Relaxed structures from a DFT study of cyclo[CCHCHCHCH] adsorbed on Si-terminated NbSi2(10-12) precovered with 15.6 Si per nm²

They can include metastable forms and reference structures, such as a clean host or a free molecule. Learned potentials proposed many of the starting structures, and made any amorphous part.

A slab (C5H4Nb27Si84), relaxed in rev-vdW-DF2 with the first 45 atoms held:
120
Lattice="14.3393 0 0 -4.658 10.7008 0 0 0 27.5" pbc="T T F"
Si 10.837 1.617 6
Si 6.56 2.243 6.037
Si -0.275 5.184 6
Si 9.787 5.81 6.037
Si 2.952 8.751 6
Si -1.325 9.377 6.037
Si 13.782 0.504 6.487
Si 2.67 4.071 6.487
Si 5.897 7.638 6.487
Nb 8.364 0.541 6.881
Si 4.105 1.081 6.863
Nb 11.592 4.108 6.881
Si 7.332 4.648 6.863
Nb 0.479 7.674 6.881
Si 10.559 8.215 6.863
Nb 0.284 2.986 7.313
Nb 3.511 6.553 7.313
Nb 6.738 10.12 7.313
Nb 1.702 0.082 7.744
Nb 4.929 3.648 7.744
Nb 8.156 7.215 7.744
Si 9.119 3.031 7.763
Si -1.993 6.598 7.763
Si 1.234 10.165 7.763
Si 12.238 1.901 8.138
Si 1.126 5.468 8.138
Si 4.353 9.035 8.138
Si 6.803 2.023 8.588
Si 2.526 2.649 8.626
Si 10.03 5.59 8.588
Si 5.753 6.216 8.626
Si -1.082 9.157 8.588
Si 8.981 9.783 8.626
Si 9.748 0.911 9.076
Si -1.364 4.478 9.076
Si 1.863 8.045 9.076
Nb 4.331 0.947 9.47
Si 0.071 1.487 9.451
Nb 7.558 4.514 9.47
Si 3.298 5.054 9.451
Nb 10.785 8.081 9.47
Si 6.525 8.621 9.451
Nb 10.589 3.393 9.901
Nb -0.523 6.96 9.901
Nb 2.704 10.526 9.901
Nb 11.999 0.494 10.324
Si 5.098 3.442 10.316
Nb 0.886 4.062 10.309
Si 8.298 7.013 10.338
Nb 4.11 7.641 10.338
Si -2.798 10.549 10.334
Si 8.216 2.262 10.729
Si 11.471 5.853 10.692
Si 0.321 9.413 10.716
Si 2.682 2.423 11.167
Si 12.868 3.067 11.155
Si 5.949 5.958 11.182
Si 1.698 6.641 11.158
Si 9.238 9.565 11.174
Si 4.93 10.168 11.255
Si 5.786 1.31 11.619
Si 8.993 4.897 11.619
Si -2.117 8.429 11.668
Nb 3.503 4.977 12.033
Nb 0.299 1.338 12.125
Si 10.437 1.909 12.069
Nb 6.761 8.469 12.12
Si 2.515 9.005 12.107
Si -0.745 5.494 12.162
Nb 3.351 0.257 12.446
Nb 6.598 3.739 12.501
Nb 9.794 7.346 12.474
Nb 11.213 4.409 12.833
Si 12.205 0.294 12.909
Si 1.103 4.069 12.912
Nb 0.091 8.002 12.948
Si 4.228 2.708 13.026
Si 4.347 7.372 12.955
Nb 7.959 0.888 13.151
Si 7.406 6.141 13.17
Si -3.523 9.734 13.348
Si 8.936 3.279 13.537
Si 1.016 10.343 13.543
Si 12.914 2.635 13.672
Si 2.093 6.427 13.705
Si -2.236 6.806 13.771
Si 5.469 10.353 13.89
Si 8.41 8.82 14.171
Si 1.109 2.437 14.579
Si 3.775 4.619 14.677
Si 6.12 2.268 14.79
Si 6.027 8.18 14.798
Si 13.897 0.315 14.85
Si 9.393 6.5 14.897
Si -1.41 10.107 14.945
Si 6.108 4.679 15.029
Si 3.591 1.83 15.108
Si 3.68 7.814 15.32
Si 2.756 9.969 15.326
Si 9.733 1.685 15.381
Si 12.23 4.3 15.354
Si 9.921 4.158 15.479
Si 0.398 6.852 15.456
Si 0.56 9.133 15.688
Si 7.263 6.494 15.955
Si -0.759 2.373 16.148
Si -1.856 6.497 16.145
Si -3.412 9.851 16.081
Si 7.666 1.327 16.337
Si 2.524 5.959 16.276
Si 10.403 7.661 16.704
C 7.825 6.638 17.831
C 8.97 7.62 17.907
H 8.092 5.586 18.044
C 6.77 7.211 18.699
C 8.54 8.662 18.698
H 5.81 6.733 18.892
H 9.111 9.568 18.907
C 7.199 8.415 19.176
H 6.628 9.095 19.807

A slab (C5H4Nb27Si84), relaxed in rev-vdW-DF2 with the first 45 atoms held:
120
Lattice="14.3393 0 0 -4.658 10.7008 0 0 0 27.5" pbc="T T F"
Si 10.837 1.617 6
Si 6.56 2.243 6.037
Si -0.275 5.184 6
Si 9.787 5.81 6.037
Si 2.952 8.751 6
Si -1.325 9.377 6.037
Si 13.782 0.504 6.487
Si 2.67 4.071 6.487
Si 5.897 7.638 6.487
Nb 8.364 0.541 6.881
Si 4.105 1.081 6.863
Nb 11.592 4.108 6.881
Si 7.332 4.648 6.863
Nb 0.479 7.674 6.881
Si 10.559 8.215 6.863
Nb 0.284 2.986 7.313
Nb 3.511 6.553 7.313
Nb 6.738 10.12 7.313
Nb 1.702 0.082 7.744
Nb 4.929 3.648 7.744
Nb 8.156 7.215 7.744
Si 9.119 3.031 7.763
Si -1.993 6.598 7.763
Si 1.234 10.165 7.763
Si 12.238 1.901 8.138
Si 1.126 5.468 8.138
Si 4.353 9.035 8.138
Si 6.803 2.023 8.588
Si 2.526 2.649 8.626
Si 10.03 5.59 8.588
Si 5.753 6.216 8.626
Si -1.082 9.157 8.588
Si 8.981 9.783 8.626
Si 9.748 0.911 9.076
Si -1.364 4.478 9.076
Si 1.863 8.045 9.076
Nb 4.331 0.947 9.47
Si 0.071 1.487 9.451
Nb 7.558 4.514 9.47
Si 3.298 5.054 9.451
Nb 10.785 8.081 9.47
Si 6.525 8.621 9.451
Nb 10.589 3.393 9.901
Nb -0.523 6.96 9.901
Nb 2.704 10.526 9.901
Nb 11.994 0.496 10.323
Si 5.088 3.432 10.303
Nb 0.893 4.057 10.32
Si 8.303 7.025 10.336
Nb 4.104 7.641 10.348
Si -2.788 10.557 10.324
Si 8.229 2.264 10.711
Si 11.457 5.86 10.697
Si 0.316 9.402 10.712
Si 2.705 2.39 11.128
Si 12.854 3.081 11.194
Si 5.997 6.015 11.168
Si 1.704 6.603 11.196
Si 9.222 9.589 11.187
Si 4.932 10.183 11.248
Si 5.773 1.243 11.641
Si 8.98 4.916 11.616
Si -2.187 8.395 11.666
Nb 0.344 1.417 12.075
Si 10.417 1.916 12.088
Nb 3.58 4.98 12.137
Si -0.745 5.504 12.142
Nb 6.772 8.509 12.11
Si 2.543 9.049 12.112
Nb 6.546 3.737 12.417
Nb 3.354 0.165 12.467
Nb 9.737 7.34 12.47
Nb 11.202 4.411 12.843
Si 12.247 0.377 12.923
Si 0.96 3.932 12.933
Nb -0.008 7.965 12.932
Nb 7.956 0.968 13.027
Si 4.213 2.61 12.99
Si 4.347 7.432 12.954
Si 7.395 6.135 13.276
Si -3.714 9.847 13.271
Si 8.874 3.328 13.526
Si 1.094 10.245 13.595
Si 13.049 2.657 13.815
Si 2.054 6.609 13.79
Si -2.331 6.85 13.774
Si 5.455 10.485 13.884
Si 8.383 8.777 14.248
Si 5.364 4.902 14.475
Si 1.537 2.228 14.648
Si 2.841 4.342 14.657
Si 6 2.521 14.76
Si 5.795 8.293 14.772
Si -1.405 9.574 14.751
Si 3.792 1.311 15.003
Si 9.115 6.51 15.119
Si 12.194 4.533 15.183
Si 3.47 7.996 15.332
Si 9.589 1.714 15.368
Si 9.864 4.177 15.44
Si 9.49 10.535 15.389
Si 0.221 6.831 15.551
Si 2.108 9.896 15.707
Si 6.767 6.416 15.875
Si -0.408 2.125 16.079
Si -3.078 7.103 16.093
Si 7.472 1.381 16.153
Si 2.401 6.057 16.313
Si 0.116 8.992 16.497
Si -3.103 9.404 16.462
Si -1.329 5.699 17.034
H 2.645 0.427 17.825
C -0.896 9.217 18.04
C -2.15 10.05 18.032
C -0.93 8.454 19.187
C -2.833 9.721 19.301
H -0.2 7.691 19.46
H -3.761 10.185 19.633
C -2.106 8.771 19.961
H -2.37 8.309 20.911

A slab (C5H4Nb27Si84), relaxed in rev-vdW-DF2 with the first 45 atoms held:
120
Lattice="14.3393 0 0 -4.658 10.7008 0 0 0 27.5" pbc="T T F"
Si 10.837 1.617 6
Si 6.56 2.243 6.037
Si -0.275 5.184 6
Si 9.787 5.81 6.037
Si 2.952 8.751 6
Si -1.325 9.377 6.037
Si 13.782 0.504 6.487
Si 2.67 4.071 6.487
Si 5.897 7.638 6.487
Nb 8.364 0.541 6.881
Si 4.105 1.081 6.863
Nb 11.592 4.108 6.881
Si 7.332 4.648 6.863
Nb 0.479 7.674 6.881
Si 10.559 8.215 6.863
Nb 0.284 2.986 7.313
Nb 3.511 6.553 7.313
Nb 6.738 10.12 7.313
Nb 1.702 0.082 7.744
Nb 4.929 3.648 7.744
Nb 8.156 7.215 7.744
Si 9.119 3.031 7.763
Si -1.993 6.598 7.763
Si 1.234 10.165 7.763
Si 12.238 1.901 8.138
Si 1.126 5.468 8.138
Si 4.353 9.035 8.138
Si 6.803 2.023 8.588
Si 2.526 2.649 8.626
Si 10.03 5.59 8.588
Si 5.753 6.216 8.626
Si -1.082 9.157 8.588
Si 8.981 9.783 8.626
Si 9.748 0.911 9.076
Si -1.364 4.478 9.076
Si 1.863 8.045 9.076
Nb 4.331 0.947 9.47
Si 0.071 1.487 9.451
Nb 7.558 4.514 9.47
Si 3.298 5.054 9.451
Nb 10.785 8.081 9.47
Si 6.525 8.621 9.451
Nb 10.589 3.393 9.901
Nb -0.523 6.96 9.901
Nb 2.704 10.526 9.901
Nb 12.004 0.492 10.334
Si 5.087 3.442 10.299
Nb 0.88 4.054 10.315
Nb 4.109 7.633 10.336
Si -2.802 10.545 10.348
Si 8.32 7.037 10.355
Si 8.189 2.28 10.719
Si 11.467 5.844 10.713
Si 0.319 9.412 10.721
Si 2.699 2.405 11.172
Si 12.848 3.011 11.168
Si 5.98 5.986 11.17
Si 1.711 6.632 11.156
Si 9.264 9.516 11.19
Si 4.943 10.151 11.185
Si 5.786 1.315 11.608
Si 9.004 4.95 11.603
Si -2.131 8.386 11.685
Si 10.37 1.878 12.012
Nb 3.514 4.958 12.048
Nb 0.314 1.324 12.107
Si -0.699 5.444 12.069
Nb 6.774 8.494 12.096
Si 2.54 9.012 12.099
Nb 6.565 3.778 12.447
Nb 3.366 0.247 12.47
Nb 9.81 7.327 12.641
Si 12.287 0.251 12.903
Si 1.196 3.984 12.911
Nb 11.207 4.365 12.896
Si 4.36 7.347 12.948
Nb 0.102 7.963 12.938
Nb 7.968 0.885 13.138
Si 4.269 2.685 13.062
Si 7.372 6.176 13.296
Si -3.514 9.744 13.313
Si 8.844 3.369 13.457
Si 1.017 10.334 13.52
Si -0.978 3.212 13.678
Si 2.076 6.398 13.721
Si 5.318 10.113 13.707
Si -2.117 6.717 13.764
Si 8.336 8.869 14.219
Si 11.528 1.865 14.482
Si 1.183 2.286 14.637
Si 3.869 4.628 14.694
Si 14.057 0.269 14.806
Si 6.282 2.311 14.763
Si 6.052 8.133 14.82
Si 6.208 4.655 15.064
Si -1.446 10.197 15.052
Si 3.77 1.842 15.188
Si 3.633 7.815 15.238
Si 9.027 6.435 15.269
Si 2.764 10.016 15.349
Si 9.323 1.811 15.37
Si 12.199 4.541 15.446
Si 0.323 6.787 15.412
Si 9.853 4.211 15.45
Si 10.947 7.754 15.534
Si 0.544 9.084 15.598
Si -0.884 2.479 16.067
Si 2.513 5.951 16.239
Si 6.95 6.511 16.398
Si -3.397 9.96 16.357
Si -1.714 6.454 16.672
C 9.095 0.772 16.877
C 7.78 0.1 17.108
H 6.916 0.762 17.287
C 10.031 0.14 17.664
H 11.105 0.337 17.656
C 3.395 9.784 18.144
C 4.728 9.816 18.453
H 2.638 9.133 18.579
H 5.237 9.159 19.157

A slab (C5H4Nb27Si84), relaxed in rev-vdW-DF2 with the first 45 atoms held:
120
Lattice="14.3393 0 0 -4.658 10.7008 0 0 0 27.5" pbc="T T F"
Si 10.837 1.617 6
Si 6.56 2.243 6.037
Si -0.275 5.184 6
Si 9.787 5.81 6.037
Si 2.952 8.751 6
Si -1.325 9.377 6.037
Si 13.782 0.504 6.487
Si 2.67 4.071 6.487
Si 5.897 7.638 6.487
Nb 8.364 0.541 6.881
Si 4.105 1.081 6.863
Nb 11.592 4.108 6.881
Si 7.332 4.648 6.863
Nb 0.479 7.674 6.881
Si 10.559 8.215 6.863
Nb 0.284 2.986 7.313
Nb 3.511 6.553 7.313
Nb 6.738 10.12 7.313
Nb 1.702 0.082 7.744
Nb 4.929 3.648 7.744
Nb 8.156 7.215 7.744
Si 9.119 3.031 7.763
Si -1.993 6.598 7.763
Si 1.234 10.165 7.763
Si 12.238 1.901 8.138
Si 1.126 5.468 8.138
Si 4.353 9.035 8.138
Si 6.803 2.023 8.588
Si 2.526 2.649 8.626
Si 10.03 5.59 8.588
Si 5.753 6.216 8.626
Si -1.082 9.157 8.588
Si 8.981 9.783 8.626
Si 9.748 0.911 9.076
Si -1.364 4.478 9.076
Si 1.863 8.045 9.076
Nb 4.331 0.947 9.47
Si 0.071 1.487 9.451
Nb 7.558 4.514 9.47
Si 3.298 5.054 9.451
Nb 10.785 8.081 9.47
Si 6.525 8.621 9.451
Nb 10.589 3.393 9.901
Nb -0.523 6.96 9.901
Nb 2.704 10.526 9.901
Nb 12.007 0.489 10.33
Si 5.095 3.423 10.303
Nb 0.886 4.056 10.305
Nb 4.103 7.648 10.345
Si -2.8 10.552 10.341
Si 8.316 7.026 10.356
Si 8.23 2.268 10.711
Si 11.455 5.843 10.706
Si 0.325 9.423 10.678
Si 2.675 2.349 11.121
Si 12.839 3.034 11.147
Si 5.984 6.002 11.141
Si 1.718 6.613 11.153
Si 9.22 9.535 11.194
Si 4.926 10.194 11.247
Si 5.775 1.247 11.636
Si 8.985 4.936 11.644
Si -2.204 8.396 11.651
Nb 0.324 1.37 12.132
Si 10.417 1.94 12.107
Nb 3.578 4.985 12.137
Si -0.701 5.434 12.093
Nb 6.736 8.48 12.066
Si 2.53 9.062 12.114
Nb 6.538 3.749 12.435
Nb 3.397 0.144 12.455
Nb 9.749 7.369 12.655
Nb 0.014 7.97 12.831
Si 12.121 0.276 12.905
Si 4.191 2.6 12.947
Si 1.097 3.942 12.887
Nb 11.216 4.423 12.905
Nb 7.948 0.971 12.998
Si 4.344 7.445 12.962
Si 7.368 6.156 13.28
Si -3.583 9.84 13.318
Si 8.862 3.303 13.529
Si -2.162 6.774 13.598
Si 1.105 10.244 13.633
Si -1.078 3.039 13.674
Si 2.079 6.619 13.704
Si 5.376 10.469 13.924
Si 8.203 8.854 14.233
Si 5.349 4.931 14.479
Si 13.783 0.433 14.683
Si 2.896 4.371 14.694
Si 1.441 2.411 14.77
Si 5.944 2.536 14.759
Si 5.827 8.316 14.791
Si -1.484 9.825 14.916
Si 3.711 1.477 15.003
Si 8.815 6.327 15.257
Si 0.186 6.864 15.261
Si 3.445 7.966 15.346
Si 9.528 1.669 15.394
Si 10.759 7.615 15.413
Si 9.784 4.13 15.486
Si 12.102 4.138 15.507
Si 1.995 9.789 15.783
Si 7.391 1.286 16.035
Si 6.527 6.425 16.045
Si -3.57 9.897 16.088
Si -0.599 2.348 16.163
Si 2.261 6.068 16.262
Si -1.786 6.24 16.387
Si -0.004 8.84 16.48
C -1.225 6.891 18.043
C -0.884 8.363 18.164
H -1.768 9.034 18.18
C -0.596 6.241 19.075
H -0.583 5.161 19.226
C -0.054 8.446 19.391
H 0.324 9.378 19.807
C 0.109 7.195 19.907
H 0.685 6.939 20.794

A slab (C5H4Nb27Si84), relaxed in rev-vdW-DF2 with the first 45 atoms held:
120
Lattice="14.3393 0 0 -4.658 10.7008 0 0 0 27.5" pbc="T T F"
Si 10.837 1.617 6
Si 6.56 2.243 6.037
Si -0.275 5.184 6
Si 9.787 5.81 6.037
Si 2.952 8.751 6
Si -1.325 9.377 6.037
Si 13.782 0.504 6.487
Si 2.67 4.071 6.487
Si 5.897 7.638 6.487
Nb 8.364 0.541 6.881
Si 4.105 1.081 6.863
Nb 11.592 4.108 6.881
Si 7.332 4.648 6.863
Nb 0.479 7.674 6.881
Si 10.559 8.215 6.863
Nb 0.284 2.986 7.313
Nb 3.511 6.553 7.313
Nb 6.738 10.12 7.313
Nb 1.702 0.082 7.744
Nb 4.929 3.648 7.744
Nb 8.156 7.215 7.744
Si 9.119 3.031 7.763
Si -1.993 6.598 7.763
Si 1.234 10.165 7.763
Si 12.238 1.901 8.138
Si 1.126 5.468 8.138
Si 4.353 9.035 8.138
Si 6.803 2.023 8.588
Si 2.526 2.649 8.626
Si 10.03 5.59 8.588
Si 5.753 6.216 8.626
Si -1.082 9.157 8.588
Si 8.981 9.783 8.626
Si 9.748 0.911 9.076
Si -1.364 4.478 9.076
Si 1.863 8.045 9.076
Nb 4.331 0.947 9.47
Si 0.071 1.487 9.451
Nb 7.558 4.514 9.47
Si 3.298 5.054 9.451
Nb 10.785 8.081 9.47
Si 6.525 8.621 9.451
Nb 10.589 3.393 9.901
Nb -0.523 6.96 9.901
Nb 2.704 10.526 9.901
Nb 12.006 0.489 10.323
Si 5.087 3.444 10.283
Nb 0.88 4.064 10.326
Si -2.798 10.542 10.329
Si 8.336 7.049 10.356
Nb 4.102 7.641 10.354
Si 8.191 2.279 10.681
Si 11.467 5.83 10.741
Si 0.322 9.405 10.726
Si 2.69 2.385 11.124
Si 6.006 6.023 11.13
Si 12.853 3.029 11.185
Si 1.707 6.618 11.173
Si 9.26 9.525 11.183
Si 4.929 10.17 11.207
Si 5.779 1.298 11.587
Si 9.003 4.952 11.606
Si -2.146 8.37 11.68
Si 10.357 1.863 11.979
Nb 0.365 1.36 12.129
Nb 3.568 4.987 12.105
Si -0.719 5.461 12.132
Nb 6.776 8.521 12.082
Si 2.513 9.043 12.111
Nb 3.389 0.215 12.404
Nb 6.518 3.782 12.404
Nb 9.794 7.345 12.662
Si 12.322 0.289 12.875
Si 1.088 3.939 12.917
Nb 11.183 4.318 12.937
Nb 7.939 0.901 13.015
Si 4.207 2.633 12.964
Si 4.393 7.389 12.978
Nb 0.065 8.04 13.011
Si 7.377 6.196 13.311
Si -3.507 9.79 13.288
Si 8.784 3.357 13.434
Si 1.028 10.437 13.588
Si -1.095 2.945 13.747
Si 2.06 6.525 13.741
Si 5.348 10.255 13.75
Si -2.159 6.674 13.827
Si 8.34 8.95 14.211
Si 5.35 4.939 14.434
Si 11.136 1.757 14.454
Si 2.966 4.309 14.709
Si 14.077 0.383 14.76
Si 1.375 2.389 14.833
Si 6.133 2.515 14.762
Si 6.101 8.29 14.781
Si -1.37 9.866 14.852
Si 3.808 1.54 15.033
Si 3.644 7.828 15.249
Si 8.852 6.265 15.312
Si 2.952 10.1 15.289
Si 8.339 2.025 15.529
Si 9.763 4.08 15.508
Si 12.144 4.401 15.492
Si 0.298 6.937 15.501
Si 10.709 7.68 15.465
Si 0.688 9.22 15.755
Si -0.774 2.386 16.13
Si 6.556 6.356 16.058
Si -3.335 9.893 16.194
Si 2.397 6.037 16.299
Si -1.811 6.446 16.547
C 8.249 0.531 16.755
H 5.77 10.541 16.826
C 9.513 0.052 17.376
H 6.298 1.069 17.803
C 7.324 0.717 17.901
C 4.668 10.663 18.726
C 7.976 0.369 19.049
H 5.419 10.348 19.448
H 7.553 0.392 20.052

A slab (Nb27Si84), relaxed in rev-vdW-DF2 with the first 45 atoms held:
111
Lattice="14.3393 0 0 -4.658 10.7008 0 0 0 27.5" pbc="T T F"
Si 10.837 1.617 6
Si 6.56 2.243 6.037
Si -0.275 5.184 6
Si 9.787 5.81 6.037
Si 2.952 8.751 6
Si -1.325 9.377 6.037
Si 13.782 0.504 6.487
Si 2.67 4.071 6.487
Si 5.897 7.638 6.487
Nb 8.364 0.541 6.881
Si 4.105 1.081 6.863
Nb 11.592 4.108 6.881
Si 7.332 4.648 6.863
Nb 0.479 7.674 6.881
Si 10.559 8.215 6.863
Nb 0.284 2.986 7.313
Nb 3.511 6.553 7.313
Nb 6.738 10.12 7.313
Nb 1.702 0.082 7.744
Nb 4.929 3.648 7.744
Nb 8.156 7.215 7.744
Si 9.119 3.031 7.763
Si -1.993 6.598 7.763
Si 1.234 10.165 7.763
Si 12.238 1.901 8.138
Si 1.126 5.468 8.138
Si 4.353 9.035 8.138
Si 6.803 2.023 8.588
Si 2.526 2.649 8.626
Si 10.03 5.59 8.588
Si 5.753 6.216 8.626
Si -1.082 9.157 8.588
Si 8.981 9.783 8.626
Si 9.748 0.911 9.076
Si -1.364 4.478 9.076
Si 1.863 8.045 9.076
Nb 4.331 0.947 9.47
Si 0.071 1.487 9.451
Nb 7.558 4.514 9.47
Si 3.298 5.054 9.451
Nb 10.785 8.081 9.47
Si 6.525 8.621 9.451
Nb 10.589 3.393 9.901
Nb -0.523 6.96 9.901
Nb 2.704 10.526 9.901
Nb 12.004 0.493 10.346
Si 5.1 3.447 10.306
Nb 0.887 4.066 10.311
Nb 4.103 7.639 10.34
Si -2.808 10.546 10.322
Si 8.328 7.029 10.363
Si 8.227 2.256 10.699
Si 11.459 5.859 10.713
Si 0.32 9.402 10.707
Si 2.688 2.396 11.129
Si 12.84 3.037 11.137
Si 5.998 6 11.148
Si 1.715 6.632 11.174
Si 9.219 9.53 11.184
Si 4.923 10.175 11.295
Si 5.78 1.296 11.595
Si 8.976 4.927 11.635
Si -2.166 8.387 11.672
Nb 6.774 8.468 12.031
Nb 0.323 1.38 12.129
Si 10.397 1.911 12.088
Nb 3.582 5.008 12.13
Si -0.716 5.463 12.11
Si 2.536 9.05 12.105
Nb 3.359 0.214 12.389
Nb 6.548 3.732 12.457
Nb 9.786 7.353 12.648
Nb 11.205 4.41 12.846
Si 12.088 0.27 12.939
Si 1.094 3.964 12.9
Nb 7.933 0.88 13.018
Si 4.211 2.641 12.974
Si 4.396 7.485 12.958
Nb 0.038 8.026 12.963
Si 7.371 6.168 13.304
Si -3.576 9.835 13.281
Si 8.873 3.262 13.487
Si 1.017 10.362 13.526
Si -1.09 3.006 13.642
Si 2.101 6.592 13.737
Si -2.147 6.704 13.775
Si 8.252 8.883 14.188
Si 10.106 0.057 14.294
Si 5.371 4.904 14.47
Si 13.851 0.428 14.7
Si 2.964 4.392 14.736
Si 5.906 8.429 14.728
Si 6.111 2.432 14.834
Si 1.459 2.453 14.784
Si -1.509 9.892 14.844
Si 3.751 1.506 14.983
Si 8.855 6.254 15.273
Si 3.509 8.067 15.261
Si 9.913 4.114 15.412
Si 12.236 4.269 15.4
Si 2.598 10.315 15.416
Si 0.3 6.862 15.459
Si 10.737 7.623 15.452
Si 9.149 1.83 15.555
Si 0.507 9.144 15.684
Si 6.53 6.465 15.973
Si -0.579 2.382 16.158
Si -3.493 9.884 16.152
Si 2.441 6.151 16.303
Si -1.754 6.312 16.522
Si 7.199 1.576 16.873
